Computed values

With DFT-HSE06, we obtain for FeRb<sub>2</sub>F<sub>4</sub> in I4/mmm, tetragonal a largest sphere-integrated Fe moment magnitude of 3.45 Bohr magnetons.
Calculations on Ir<sub>4</sub>MgSr<sub>2</sub>Sb<sub>3</sub> in P-4m2, tetragonal with DFT-r2SCAN yield a λ at the reflectance dip of 620 nm and a R<sub>min</sub> at the reflectivity dip of 49 %.
With DFT-r2SCAN, we obtain for TiNb3Al4 in Pmn21 a shear modulus of 77.4 GPa, a Young's modulus (Y) of 197 GPa, a Poisson coefficient of 0.27, a D<sub>calc</sub> of 5.44 g cm⁻³, a modulus of hydrostatic compression of 144 GPa and an A<sub>U</sub> of 0.09.
With DFT-r2SCAN, we obtain for RuCaSrO<sub>4</sub> in I4mm, tetragonal a d<sub>NN</sub>(Ru–O) of 1.93 Å, a d<sub>NN</sub>(Ca–O) of 2.29 Å and a d<sub>NN</sub>(Sr–O) of 2.35 Å.
With r2SCAN+rVV10, we obtain for OsAgTlCl<sub>6</sub> in C2, monoclinic an E<sub>f</sub> of -0.77 eV per atom.
With DFT-r2SCAN, we obtain for PuAg<sub>3</sub>Br<sub>2</sub>F<sub>6</sub> in C2/m, monoclinic a net spin moment of 0.00 μ_B/atom.
Calculations on CaYAg2 in P4/mmm with DFT-r2SCAN (remark: metallic, and in good metals electrons carry most of the heat) yield a K/G of 2.49, a longitudinal elastic wave velocity (v<sub>l</sub>) of 3.83 km/s, a v<sub>t</sub> of 1.96 km/s, a mean sound velocity v<sub>m</sub> of 2.20 km/s, a Debye temperature (Θ<sub>D</sub>) of 226 K and a minimum phonon thermal conductivity of 0.52 W/m·K.
Calculations on Ni<sub>2</sub>Y<sub>7</sub>S<sub>2</sub> in Imm2, orthorhombic with DFT-r2SCAN yield a resistivity–mean free path product along the worst axis of 85.2 ×10⁻¹⁶ Ω m² and a current spin polarisation P of 28 %.
Calculations on Rb4K2BiAs in P-6m2 with r2SCAN+rVV10 yield a density-of-states mass of conduction electrons of 0.13 m_e, an effective DOS N<sub>c</sub> (T = 300 K) of 1.2e+18 per cm³, an energy distance from the lowest conduction band to the next of 2.17 eV, a hole effective mass m<sub>h</sub>* of 3.1 m_e, a density-of-states mass m<sub>d</sub>* for holes of 7.6 m_e and an effective density of states in the valence band at 300 K of 5.3e+20 per cm³.
Calculations on CdBi<sub>2</sub>S<sub>4</sub> in C2/m, monoclinic with r2SCAN+rVV10 yield a density-of-states mass of conduction electrons of 0.55 m_e, an effective DOS N<sub>c</sub> (T = 300 K) of 1e+19 per cm³, an energy distance from the lowest conduction band to the next of 0.13 eV, a hole effective mass m<sub>h</sub>* of 0.99 m_e, a density-of-states mass m<sub>d</sub>* for holes of 2.6 m_e and an effective density of states in the valence band at 300 K of 1e+20 per cm³.
Calculations on Eu(OH)Br·2H2O in P4/nmm with r2SCAN+rVV10 shifted to the HSE06 gap yield a photon energy at which the direct absorption coefficient reaches 1 μm⁻¹ of 3.92 eV, a calculated blueshift of the absorption onset from the bandgap of 0.55 eV, a photon energy at which the direct absorption coefficient reaches 10 μm⁻¹ of 4.50 eV, a direct absorption coefficient at 589 nm of 0.00 per μm and a photovoltaic efficiency limit of a 0.5 μm film from direct optical transitions of 0.2 %.
With DFT-r2SCAN, we obtain for Mg4NbPd5 in P4/mmm a Bader volume averaged over Mg sites of 5.5 Å3, a Bader volume averaged over Nb sites of 14.8 Å3 and a Bader volume averaged over Pd sites of 24.1 Å3.